Calculated properties

## rhombohedral indium telluride In7Te10 (R32, No. 155), lead incorporated on the indium sublattice (site 1 of 3), 1 of 14 replaced
B3LYP results
theoretical gap between the highest occupied and lowest unoccupied levels: 0.702 eV
net spin magnetisation per cell: 1 μB
largest on-site spin moment: 0.147 μB

## γ-WO3, rhenium incorporated on the tungsten sublattice (site 1 of 2), 1 of 8 replaced
PBEsol results
theoretical gap between the highest occupied and lowest unoccupied levels: 0.000 eV